Computed values

| Formula | System | Theory | Remark | Result |
|---|---|---|---|---|
| Ta(NH3)F* → Ta(NH3)* + F* on the N-terminated ε-TaN(10-11) surface | - | rev-vdW-DF2 | this method puts whole depositions too far uphill | reaction energy E_rxn, non-interacting separate adsorbates 0.27 eV |
| gaseous OsCl | name: osmium monochloride | ωB97M-V//ωB97X-D3(BJ) | - | Os 6s AO contribution to the ionized MO (vertical ionization) 56 %; Os 5d AO contribution to the ionized MO (vertical ionization) 43 %; RMS radius of the orbital vacated by vertical ionization 1.5 Å |